Calculated properties

DFT (r2SCAN) predicts that an H atom (of a hydroxyl; nearest O at 1.004 and 1.68 Å; its O has Zn at 2.01 Å (which has 4 O), Zn at 2.03 Å (4 O), In at 2.19 Å (6 O)) at interstitial H (charge +1; as a hydroxyl; nearest metals Zn at 2.4 Å, Zn at 2.4 Å, In at 2.6 Å, Zn at 2.7 Å and In at 2.9 Å) in amorphous phase of InGaZnO4 (3 K/ps quench) (remark: such values missed their lab check, which had only other elements; a learned potential made the glass) has a quadrupole coupling C_Q of ²H of 0.184 MHz and a field-gradient asymmetry η of 0.02. DFT (r2SCAN) gives an H atom (neighbours In at 1.85 Å (which has 4 O), Zn at 1.98 Å (4 O); nearest O at 2.62 and 2.64 Å) at an O vacancy holding one H (charge +1; as H on metal; the missing O was bonded to 1 In, 1 Ga and 2 Zn; nearest metals Zn at 1.6 Å, In at 2.0 Å, Ga at 2.5 Å, Zn at 3.1 Å and Zn at 3.3 Å) in amorphous In-Ga-Zn oxide (In:Ga:Zn = 1:1:2) (remark: such values missed their lab check, which had only other elements; a learned potential made the glass; includes a lasting rearrangement of the glass) a quadrupole coupling C_Q of ²H of 0.034 MHz and a field-gradient asymmetry η of 0.54.